wurtzite AlN with In on 16.7% of the cation sites and Y on 16.7% of the cation sites, stress-free, one quasi-random Al32In8Y8N48 cell, uniform polarization reversal through the layered hexagonal structure | DFT-LDA (remark: not checked against measurements) | switching barrier 223.9 meV per formula unit | energy of the reversed state relative to the start, with the dopants left in place 0.1 meV per formula unit | spontaneous polarization (half the charge switched along c) 118.4 μC/cm²